DFT results

| compound | symmetry | case | method | remark | result | experiment |
|---|---|---|---|---|---|---|
| Ca₂MgTe₃ | No. 9 | - | vdW-DF-cx | - | E_form -1.22 eV/atom | - |
| B20 CoSi | P213 | - | PET-OMAD-S (machine-learned potential) | - | mean atomic volume 10.5 A^3/atom | - |
| As₄S₃ (tetraarsenic trisulfide) | No. 166 | at 1.5 GPa | r2SCAN+D3(BJ) | - | cell parameter a 3.617 Å; cell length c 37.47 Å; density 4.644 g/cm3; mean nearest-neighbour distance 2.507 Å; first-shell ⟨d⟩ at the S site 2.571 Å | As4S3 (dimorphite II, Pnma) at ambient pressure: density = 3.6 g/cm³ |
| K4SeTe | P4/mmm | - | PBEsol | doubtful | reciprocal of the direction-averaged inverse hole effective mass 2.342 m_0 | - |
| ZnGa2SiP4 | I-42m | - | PBEsol | - | mean atomic volume 19.4 A^3/atom | - |
| wurtzite zinc(II) selenide | - | - | HSE06 | - | calculated energy band gap 2.46 eV | band gap = 2.8 eV (wurtzite) |
| Sb₂AlNAs₂ | No. 156 | - | PBEsol | without LO-TO splitting | highest-frequency Γ mode without LO–TO splitting 396 cm^-1 | - |
| Mg₃GeO | No. 74 | - | PBEsol | - | electronic density of states near the Fermi level (within about 0.4 eV) 0.096 states/eV per atom; maximum phonon frequency at Γ (simulation cell) 459.1 cm^-1 | - |
| InGaAl2N4 | Amm2 | -0.5% biaxial strain in the (001) plane | r2SCAN | - | energy difference ΔE with respect to the unstrained lattice 0.501 meV atom⁻¹; average in-plane normal stress (+ tensile, − compressive) -1.246 GPa | - |
| Sc₃LiAl₂ | No. 123 | - | r2SCAN+rVV10 | - | mean atomic volume 19.8 A^3/atom | - |
| KBaSb | No. 194 | - | LDA | - | incompressibility 28 GPa | - |
| MgZn3Se3Te | R3m | - | PBEsol | - | reciprocal of the direction-averaged inverse hole effective mass 0.255 m_0 | - |